First-principles data

crystal, symmetry, case, method, result
HfSb₂(010) surface, "Pnnm, no. 58", slab thickness = 18.7 Å, SG4, computed energy band gap 0.00 eV
InAl₃P₃As, "Pmm2, no. 25", "P_As×, supercell size: 64 atoms, reference: pure elements", DFT (r2SCAN), defect formation energy -0.21 eV
Ba₂VO₄(001) surface, "I4/mmm, no. 139", slab thickness = 13.3 Å, DFT (r2SCAN), maximum local spin moment 0.976 μ_B
LaNiRuGe2, F222, -, DFT (PBEsol), compression modulus 125 GPa